## amorphous InGaZnO4 generated with a cooling rate of 3 K/ps, O atom (bonded to 2 In, 1 Ga and 1 Zn at 1.90 to 2.27 Å) (the higher in coupling of 2 such), defect-free quenched configuration #8
HSE06 on r2SCAN geometries results
remark: such values missed their lab check; a learned potential made the glass
¹⁷O quadrupole coupling constant (C_Q): -1.52 MHz

## amorphous In-Ga-Zn-O (In:Ga:Zn = 2:1:1), O atom (bonded to 1 Ga and 2 Zn; 3.98 Å from the defect) at interstitial H (charge -1; as a hydroxyl; nearest metals In at 2.5 Å, In at 2.7 Å, Zn at 2.7 Å, In at 2.8 Å and Ga at 3.0 Å)
HSE06 on r2SCAN geometries results
remark: such values missed their lab check; a learned potential made the glass; metals trap two of the electrons, and in HSE06 such forms are almost never as stable as charge +1; includes a lasting rearrangement of the glass
¹⁷O quadrupole coupling constant (C_Q): 5.86 MHz

## amorphous In-Ga-Zn-O (In:Ga:Zn = 2:2:1), O atom (bonded to 2 In and 1 Ga; 2.53 Å from the defect) at interstitial H (charge +1; as a hydroxyl; nearest metals Ga at 2.4 Å, In at 2.5 Å, Ga at 2.5 Å, Zn at 2.6 Å and Ga at 2.9 Å)
HSE06 on r2SCAN geometries results
remark: such values missed their lab check; a learned potential made the glass
¹⁷O quadrupole coupling constant (C_Q): 6.06 MHz

## amorphous In-Ga-Zn oxide (In:Ga:Zn = 2:1:2), O atom (bonded to 2 In and 1 Zn; 3.37 Å from the defect) at interstitial H (charge -1; as a hydroxyl; nearest metals Zn at 2.3 Å, In at 2.5 Å, Zn at 2.5 Å, In at 2.6 Å and Ga at 2.7 Å)
LAK on r2SCAN geometries results
remark: such values missed their lab check; a learned potential made the glass; it may ionize in a larger cell; metals trap two of the electrons, and in HSE06 such forms are almost never as stable as charge +1; includes a lasting rearrangement of the glass
¹⁷O quadrupole coupling constant (C_Q): -1.90 MHz